Computed values

Ba4Pb3 (I-43d); r2SCAN+rVV10; magnetic moment 0.00 μB/atom
Ga4Al6Sn (Immm); DFT-r2SCAN; magnetic moment 0.00 μB/atom
Cs2PdBr4Cl2 (I4/mmm); r2SCAN+rVV10; magnetic moment 0.00 μB/atom
Mg2TaN3 (Cmc2_1); DFT-r2SCAN; magnetic moment 0.00 μB/atom
Tl2HgGeSe4 (I-42m); r2SCAN+rVV10; magnetic moment 0.00 μB/atom
tetragonal CuI; HSE06+D3; magnetic moment 0.00 μB/atom
hexagonal TiB2; DFT-r2SCAN; magnetic moment 0.00 μB/atom
CsTl3I4 (Pm-3m); r2SCAN+rVV10; magnetic moment 0.00 μB/atom